Simulation summary

A-type lanthanum oxide, vacancy–F complex (V_La–F_O), charge -3, spin 1/2, on the O site with 4 La at a mean 2.39 Å, about Cs symmetry, nucleus: La with 7 O at 2.35 to 2.80 Å, 3.76 Å from the atom with the most spin, mean of 2 alike | r2SCAN on HSE06 geometries (remark: hardly checked against measurements for such a metal; the orbital term is left out, and may be large; the isotropic part lacks core polarization) | isotropic HFCC for lanthanum-139 -8.63 MHz | axial component T of the ¹³⁹La A-tensor (A∥ = a_iso + 2T) 3.45 MHz